Calculated properties

## NdCoNi<sub>2</sub>B<sub>4</sub> (Pm)
SevenNet-l3i5 (machine-learned potential) results
shear modulus (VRH average): 74.34 GPa
Young's modulus E in the Hill approximation: 194.4 GPa
Poisson's ratio from the Hill-averaged bulk and shear moduli: 0.308
polycrystalline P-wave velocity: 6.136 km s⁻¹
S-wave velocity of the polycrystalline material: 3.233 km s⁻¹
Debye temperature from elastic wave velocities: 489.7 K

## indium orthoniobate (InNbO<sub>4</sub>) (C2/m)
PBEsol results
theoretical density: 5.280 g/cm³
mean nearest-neighbor separation: 1.940 Å
cell length a: 13.29 Å
unit cell dimension b: 3.877 Å
cell parameter along the c axis: 6.949 Å
conventional-cell β: 107.3 degrees

## CoPtF<sub>4</sub> (Cmmm)
HSE06 results
remark: doubtful: the run may have ended in a false, metastable or unconverged electronic or spin state
total magnetic moment per atom: 0.2 Bohr magnetons per atom

## HfZr<sub>2</sub>Nb<sub>2</sub>N<sub>5</sub> (R3m), under 16 GPa
r2SCAN results
average DOS within approximately ±0.2 eV of the Fermi level: 0.321 states/eV per atom